{"compound": "B diffusion step at a rough (001) Si/SiO2 boundary (strain +0.4%, path Si³⁺→O→Si⁴⁺, across #28, Si-O-Si = 163°)", "method": "PET-MAD (a learned potential)", "energy after the jump minus energy before [eV]": 0.342, "activation barrier Ea for the diffusion jump [eV]": 2.28}